Within PBEsol, the band of the symmetric N-C stretch of CH3 bonded to N (3 modes per cell) at the reacting site after the step Mg-O-H* + Hf(NMe2)4 → Mg-O-Hf(NMe2)3* + HNMe2 (earlier: MgCp2 binds at O-H and loses Cp as CpH, then H2O replaces the grafted group's Cp with OH, releasing CpH) on (101) surface of α-cristobalite SiO<sub>2</sub> with 4.9 Q³ silanols/nm² (1.6 nm² surface cell) (remark: not checked against measurements; the product may have lower forms; rough, from few k-points) is found to have an in-plane IR intensity per cell (x + y) of 280 km/mol.